Computed values

Crystal	Symmetry	Method	Result
CsPd4Se2Cl4	I-4m2, #119	r²SCAN	ρ_calc 4.14 g/cc; energy above the convex hull of competing phases 109 meV atom⁻¹; E_coh per atom 3.23 eV atom⁻¹; DOS at the Fermi level 0.30 per eV per atom
CrBO3	Pnma, #62	r2SCAN+U	ρ_calc 4.11 g/cc; energy above the convex hull of competing phases 53 meV atom⁻¹
L12 TiCo3	Pm-3m, #221	GGA-PBEsol	ρ_calc 8.50 g/cc; energy above the convex hull of competing phases -24 meV atom⁻¹; DOS at the Fermi level 1.28 per eV per atom
ordered Zr0.25Ti0.75N	Cmmm, #65	r²SCAN	ρ_calc 5.94 g/cc; energy above the convex hull of competing phases 52 meV atom⁻¹; E_coh per atom 6.75 eV atom⁻¹; DOS at the Fermi level 0.39 per eV per atom
Li6WN4	P4_2/nmc, #137	r²SCAN	ρ_calc 4.31 g/cc; energy above the convex hull of competing phases -233 meV atom⁻¹; E_coh per atom 4.23 eV atom⁻¹
Ti3Cu2ZnGa6	P4/mmm, #123	r2SCAN+rVV10	ρ_calc 7.30 g/cc; energy above the convex hull of competing phases -7 meV atom⁻¹; E_coh per atom 4.00 eV atom⁻¹; DOS at the Fermi level 0.36 per eV per atom
SrCa2B12O21	Pmn2_1, #31	r²SCAN	ρ_calc 3.57 g/cc; energy above the convex hull of competing phases 5 meV atom⁻¹; E_coh per atom 6.69 eV atom⁻¹
Ir2Mo3O12	R-3c, #167	r²SCAN	ρ_calc 4.85 g/cc; energy above the convex hull of competing phases 51 meV atom⁻¹; E_coh per atom 5.50 eV atom⁻¹